Calculated properties

When an aluminum dopant on a zirconium site in ordered Hf0.5Zr0.5O2 (Pc, no. 7) (net spin 2 μB at charge +1 and 1 μB at charge 0) is calculated with HISS (remark: the same atoms are lower as another defect; the host also self-traps holes; such barriers missed their lab check, and real ones can be far lower), the classical capture barrier from the configuration-coordinate curves (hole capture at charge 0) is 0.02 eV and the Marcus capture barrier (hole capture at charge 0) is 0.02 eV. When Cl migration by the interstitial mechanism in TiAlN2 (I41/amd) (at rest Cl takes a site of N and pushes that atom out, in the fastest direction, within the (001) plane, under 1 bar of Cl2, as if the solution stayed dilute and no compound formed) is calculated with r2SCAN + harmonic transition-state theory (remark: not checked against measurements; the small cell strains the interstitial, raising its energy; the small cell strains the saddle, raising its energy; a lower path may have been missed), the log10 of the permeability in atoms/(m s) (100 °C) is -133.7, the log10 of the permeability in atoms/(m s) (400 °C) is -66.6 and the log10 of the permeability in atoms/(m s) (800 °C) is -35.4. When Si2H6* dissociating to SiH3SiH2* + H* on Rh(111) at 2.5 Me-amd/nm² (1.57 nm² cell, Me-amd: N,N'-dimethylacetamidinate) is calculated with RPBE//rev-vdW-DF2 (remark: it may split as it lands; the saddle has no imaginary mode on a rigid slab; the saddle is mainly another motion than the bond's breaking; further bonds break past the saddle; the reactant is unbound in this method, so this means little), the activation barrier from the adsorbed reactant is 0.78 eV. We ran PBEsol (partly with r2SCAN force constants) + T-matrix and Boltzmann transport on a scandium dopant on an indium site in bixbyite In2O3 (C2-symmetric In site, charge +2, no free-carrier scattering, 1e20 defects/cm³) (remark: the same calculation in r2SCAN missed its lab check on dopants that give free carriers; the defect's scattering is probably a little low) and found that its reduction of the lattice thermal conductivity at 300 K is 12 % and its added thermal resistivity at 300 K is 11 m K/kW. When a bismuth dopant on a molybdenum site in 3R-MoS2 is calculated with DD-RSH-CAM (remark: spin-orbit coupling matters here, and is left out; this method missed its lab check), the transition level above valence band (0/-1) is 0.20 eV and the transition level below conduction band (0/-1) is 1.12 eV. We ran r²SCAN on InAs (F-43m) (in compression along [100], other stresses relaxed) and found that its Young's modulus (at small strain) is 51 GPa. When silicon dangling bond with two Si neighbors and one O neighbor, near the interface between Si(001) and HfSiO4 (0.7 Å into the Si from interface 1, the upper (001) face of Si against HfSiO4, total charge +1, reaction: Si-H + H in a bond of the channel → bare Si + H2) is calculated with HISS (remark: one path at one site in one model; the same calculation in HSE06 missed its lab check), the energy of the transition state relative to the neutral dangling bond alone, H2 in the gas and a hole at the valence edge of Si is 0.31 eV and the energy of the final state relative to the neutral dangling bond alone, H2 in the gas and a hole at the valence edge of Si is -0.44 eV. We ran rev-vdW-DF2 on CCCC(CF3)O on the Al/Cu-terminated (101) facet of the θ phase of CuAl2 (remark: the surface itself rearranges) and found that its shortest bond from adsorbate C to surface Al is 1.98 Å, its shortest bond from adsorbate C to surface Cu is 2.06 Å, its shortest bond from adsorbate O to surface Al is 1.82 Å, its longest C-C bond length within the adsorbate is 1.53 Å, its C-O bond length within the adsorbate is 1.31 Å and its longest C-F bond length within the adsorbate is 1.36 Å. When a Zn atom (neighbours O at 1.98, 2.01 and 2.02 Å; H at 1.63 Å; nearest metal Zn at 2.68 Å; 1.63 Å from the defect) at an O vacancy holding one H (charge +1; as H on metal; the missing O was bonded to 3 Zn; nearest metals Zn at 1.7 Å, Zn at 1.8 Å, Zn at 2.7 Å, Zn at 2.9 Å and Zn at 3.2 Å) in amorphous In-Zn oxide (In:Zn = 1:2) is calculated with HSE06 on r2SCAN geometries (remark: such values missed their lab check; a learned potential made the glass), the quadrupole coupling C_Q of ⁶⁷Zn is 27.3 MHz and the field-gradient asymmetry η is 0.34. When ZrSi2 (Cmcm, no. 63) (C49 structure, axes c < a < b, in shear on (010) along [001], other stresses relaxed) is calculated with r²SCAN, the volume change (at 17.5% shear strain) is 3.3 %, the volume change (at 19.2% shear strain) is 3.9 % and the volume change (at 21% shear strain) is 4.5 %. When Nb impurity at the (11-22) symmetric tilt boundary with [1-100] tilt axis in hexagonal close-packed Ru (one solute atom per 0.95 nm²) is calculated with PBEsol (remark: only its sign in r2SCAN was checked against measurements), the Rice-Wang change in the work of separation per solute atom (negative if embrittling) (solute at its most stable site on either fracture surface) is -0.16 eV. When the reactant complex of the gas-phase oxidative addition RhCl3 + PH3 → RhH(PH2)Cl3 (singlet) is calculated with ωB97X-D3(BJ), the P-H distance (bond that the reaction breaks) is 1.41 Å, the P-H Mayer bond order (bond that the reaction breaks) is 0.93, the Rh-P distance (bond that the reaction forms) is 2.14 Å, the Rh-P Mayer bond order (bond that the reaction forms) is 1.13, the Rh-H distance (bond that the reaction forms) is 2.98 Å and the Rh-H Mayer bond order (bond that the reaction forms) is 0.02. We ran r2SCAN on r2SCAN+rVV10 geometries on one HF molecule in amorphous As2Se3 (at one cell's lowest site, centred 2.92 Å from the nearest atom of the undisturbed glass, closest contact H to Se 2.23 Å) (remark: not checked against measurements; a learned potential made the glass) and found that its solution energy (from the free gas, negative if bound) is -0.39 eV. We ran HSE06 on interstitial W in monoclinic ZrO2 (P21/c) (remark: a lower state may be missing; spin-orbit coupling matters here, and is left out; less sure for a partly filled d or f shell; the host's gap may be too narrow; this method missed its lab check) and found that its transition level above valence band (0/-2) is 4.87 eV and its transition level below conduction band (0/-2) is 0.42 eV. We ran ωB97M-V/SMD//B3LYP-D4 on peracetic-acid-mediated oxidation of the Si-Si bond of Si(OH)3-Si(SiH3)2GeH3 (cluster model for SiGe) in water (3 further explicit waters, etchant at 1 mol/L, multistep oxidation) (remark: this method missed its lab check; the change with temperature is unreliable) and found that its Gibbs energy barrier at 80 °C (largest rise from the reactants or any minimum reached first) is 80.1 kJ/mol and its log10 of the Eyring rate per bond in s⁻¹ (80 °C, 1 mol/L of etchant) is 1.0. When a Ga atom (bonded to 4 O; 3.37 Å from the defect) at an O vacancy holding two H (charge 0; as two H on metals; the missing O was bonded to 1 In and 2 Ga; nearest metals Ga at 1.6 Å, Ga at 2.1 Å, In at 2.4 Å, Ga at 3.2 Å and Ga at 3.6 Å) in amorphous oxide of In and Ga in the atomic ratio 1:5 is calculated with HSE06 on r2SCAN geometries (remark: such values missed their lab check; a learned potential made the glass), the quadrupole coupling C_Q of ⁷¹Ga is -15.6 MHz. We ran LAK on r2SCAN geometries on a Ga atom (bonded to 4 O at 1.80 to 1.89 Å) in amorphous oxide of Ga and Zn in the atomic ratio 5:1 (defect-free, quenched sample 3) (remark: such values missed their lab check; a learned potential made the glass) and found that its quadrupole coupling C_Q of ⁷¹Ga is -11.0 MHz. We ran RPBE//rev-vdW-DF2 on CH3NCH2(ads) → CH3NCH(ads) + H(ads) on the Ni(111) surface and found that its activation barrier from the adsorbed reactant is 0.31 eV and its energy of the transition state relative to the gas-phase reactant is 0.05 eV. When an O atom (bonded to 1 In and 3 Zn; 3.49 Å from the defect) at interstitial H (charge -1; as H on metal; nearest metals Zn at 1.6 Å, Zn at 1.7 Å, In at 3.0 Å, Zn at 3.0 Å and In at 3.1 Å) in amorphous oxide of In and Zn in the atomic ratio 1:3 is calculated with HSE06 on r2SCAN geometries (remark: such values missed their lab check; a learned potential made the glass; the structure isn't a minimum in HSE06; usually not the lowest form at this charge), the quadrupole coupling C_Q of ¹⁷O is 3.15 MHz. We ran transition-state theory with Eckart tunneling on ωB97M-V//ωB97X-D3(BJ) on the gas-phase protolysis Pt(CH3)3Cp + CH3C(O)OH → Pt(CH3C(O)O)(CH3)2Cp + CH4 (remark: this method missed its lab check on rates) and found that its log10 of the rate constant in cm³ molecule⁻¹ s⁻¹ (100 °C, high-pressure limit) is -32.9, its log10 of the rate constant in cm³ molecule⁻¹ s⁻¹ (200 °C, high-pressure limit) is -29.4, its log10 of the rate constant in cm³ molecule⁻¹ s⁻¹ (300 °C, high-pressure limit) is -27.0 and its log10 of the rate constant in cm³ molecule⁻¹ s⁻¹ (400 °C, high-pressure limit) is -25.3. We ran ωB97M-V/SMD//B3LYP-D4 on Si–N bond cleavage in the silicon nitride cluster model Si(NH2)2(OH)-N(SiH3)2 by F⁻ with NH4⁺ in aqueous solution (3 further explicit waters, etchant at 1 mol/L, its parts already together, an alternative to the lowest path found, associative path) (remark: this method missed its lab check; ωB97M-V's Si-N barriers are far below those from measured etch rates) and found that its Gibbs energy barrier at 25 °C (largest rise from the reactants or any minimum reached first) is 84.9 kJ/mol. When a strontium dopant on a hafnium site in polar orthorhombic HfO2 (Pca2_1, no. 29) (net spin 1 μB at charge -1 and 0 μB at charge -2) is calculated with r²SCAN (remark: one charge is never the lowest (negative U); from an extrapolated curve; such values missed their lab check), the relaxation energy (charge -1, from the geometry of charge -2) is 0.90 eV and the Huang Rhys factor (charge -1, from the geometry of charge -2) is 28. When V_O + F near the interface of a-HfO2 on a-SiO2 (1.5 Å into the amorphous SiO2 from interface 1) is calculated with r²SCAN (remark: one site in one model; not checked against measurements), the binding energy (positive if bound) relative to interstitial F 4.8 Å into the amorphous SiO2 (Fermi level at the VBM of amorphous HfO2) is 3.47 eV, the binding energy (positive if bound) relative to interstitial F 4.8 Å into the amorphous SiO2 (Fermi level at mid-gap of amorphous HfO2) is 3.47 eV and the binding energy (positive if bound) relative to interstitial F 4.8 Å into the amorphous SiO2 (Fermi level at the CBM of amorphous HfO2) is 0.29 eV. We ran LAK on r2SCAN geometries on a Ga atom (bonded to 5 O; 3.82 Å from the defect) at interstitial H (charge -1; as a hydroxyl; nearest metals Ga at 2.4 Å, Ga at 2.4 Å, Ga at 2.5 Å, Ga at 3.0 Å and Ga at 3.2 Å) in amorphous Ga2O3 (remark: such values missed their lab check; a learned potential made the glass; metals trap two of the electrons) and found that its quadrupole coupling C_Q of ⁷¹Ga is 21.9 MHz. When the gas-phase dissociative ionization e⁻ + Mn(OH)(hfac) → Mn(OH)⁺ + hfac + 2 e⁻ (hfac: hexafluoroacetylacetonato) is calculated with PBE0-D3(BJ)//ωB97X-D3(BJ) (remark: not checked against measurements), the thermochemical threshold energy at 0 K is 12.08 eV. When an H atom (neighbours Zn at 1.58 Å (which has 3 O), Zn at 1.81 Å (4 O), Zn at 2.16 Å (4 O); nearest O at 2.40 and 2.67 Å) at interstitial H (charge -1; as H on metal; nearest metals Zn at 1.6 Å, Zn at 1.8 Å, Zn at 2.2 Å, Zn at 3.3 Å and Zn at 3.3 Å) in amorphous oxide of In and Zn in the atomic ratio 1:5 is calculated with HSE06 on r2SCAN geometries (remark: such values missed their lab check, which had only other elements; a learned potential made the glass; usually not the lowest form at this charge; includes a lasting rearrangement of the glass), the quadrupole coupling C_Q of ²H is 0.059 MHz and the field-gradient asymmetry η is 0.61. We ran LAK ΔSCF on r2SCAN geometries on a Ga atom (neighbours O at 1.90, 1.92, 1.93, 1.97 and 2.00 Å; nearest metal Zn at 2.96 Å; 3.78 Å from the defect) at an O vacancy (charge +2; the missing O was bonded to 2 Ga and 1 Zn; nearest metals Zn at 1.7 Å, Ga at 2.2 Å, Ga at 2.6 Å, Ga at 3.1 Å and Zn at 3.1 Å) in amorphous oxide of Ga and Zn in the atomic ratio 2:1 (remark: not checked against measurements; a learned potential made the glass; includes a lasting rearrangement of the glass; without the cell's charged background, about 0.2 eV higher per unit of positive charge) and found that its core-level Ga 2p binding-energy shift (relative to its element's mean in the defect-free film) is -0.13 eV. We ran transition-state theory on HSE06-D3(BJ)//r2SCAN+rVV10 on the etch step (*Si)3Si(OCH3) + H2O(g) → (*Si)2Si(OCH3)(OH) + *SiH (H2O breaking the Si-Si back bond) on H-terminated Si(111) (one H per surface Si atom) (1.15 nm² cell) (remark: r2SCAN+rVV10 missed its lab check on barriers) and found that its log10 of the rate of crossing the barrier in s⁻¹ (from the gas at 1 Torr, per free site, 25 °C) is -26.0, its log10 of the rate of crossing the barrier in s⁻¹ (from the gas at 1 Torr, per free site, 250 °C) is -13.8, its log10 of the rate of crossing the barrier in s⁻¹ (from the gas at 1 Torr, per free site, 600 °C) is -7.2, its log10 of the rate constant of crossing the barrier in s⁻¹ (from the adsorbed state, 25 °C) is -20.8 and its log10 of the rate constant of crossing the barrier in s⁻¹ (from the adsorbed state, 250 °C) is -7.1. When the complex formed by a zinc dopant on a gallium site and a cadmium dopant on a gallium site in GaP (in its lowest form at each charge) is calculated with r²SCAN (remark: the pair may not be bound; not checked against measurements), the relaxation volume (charge -2, Fermi level at the valence band top) is 8.3 Å³, the relaxation volume (charge -2, Fermi level at the conduction band bottom) is 14.4 Å³, the slope of the formation energy with tensile biaxial strain in the (001) plane (charge -2, Fermi level at the valence band top, minimum over orientations) is -54 meV/%, the slope of the formation energy with tensile biaxial strain in the (001) plane (charge -2, Fermi level at the valence band top, maximum over orientations) is -47 meV/%, the slope of the formation energy with tensile strain under uniaxial stress along [110] (charge -2, Fermi level at the valence band top, minimum over orientations) is -27 meV/% and the slope of the formation energy with tensile strain under uniaxial stress along [110] (charge -2, Fermi level at the valence band top, maximum over orientations) is -23 meV/%. We ran HSE06 ΔSCF on r2SCAN geometries on an In atom (neighbours O at 2.06, 2.10, 2.14, 2.24 and 2.27 Å; nearest metal Zn at 3.22 Å; 2.65 Å from the defect) at interstitial H (charge +1; as a hydroxyl; nearest metals In at 2.5 Å, Ga at 2.6 Å, In at 2.7 Å, In at 2.7 Å and In at 2.7 Å) in a-In–Ga–Zn–O with cation ratio In:Ga:Zn = 3:1:1 (remark: not checked against measurements; a learned potential made the glass; without the cell's charged background, about 0.2 eV higher per unit of positive charge) and found that its core-level In 3d binding-energy shift (relative to its element's mean in the defect-free film) is 0.47 eV. When the complex formed by a phosphorus dopant on a silicon site and a phosphorus dopant on a silicon site in zircon (ZrSiO4) (in its lowest form at each charge) is calculated with DD-r2SCAN (remark: the pair may not be bound; not checked against measurements), the lowest principal value of the elastic dipole (positive if it expands the crystal) (charge -2, Fermi level at the valence band top) is 10.2 eV, the middle principal value of the elastic dipole (positive if it expands the crystal) (charge -2, Fermi level at the valence band top) is 12.6 eV and the highest principal value of the elastic dipole (positive if it expands the crystal) (charge -2, Fermi level at the valence band top) is 28.5 eV. When the reaction O-H* + Si3H8 → O-SiH2(SiH3)* + SiH4 (first ligand exchange) on amorphous SiO2 with a surface OH density of 4.1 nm⁻² (1.45 nm² cell) is calculated with transition-state theory on RPBE//r2SCAN+rVV10 (remark: r2SCAN+rVV10 missed its lab check on barriers; one patch of a glass that a learned potential made), the log10 of the rate of crossing the barrier in s⁻¹ (from the gas at 1 Torr, per free site, 100 °C) is -28.9, the log10 of the rate of crossing the barrier in s⁻¹ (from the gas at 1 Torr, per free site, 200 °C) is -22.9, the log10 of the rate of crossing the barrier in s⁻¹ (from the gas at 1 Torr, per free site, 300 °C) is -18.9 and the log10 of the rate of crossing the barrier in s⁻¹ (from the gas at 1 Torr, per free site, 400 °C) is -16.1.